UNi2In [Fm-3m], (110) surface, 4.5 Å film; DFT-LDA; work function: 3.42 eV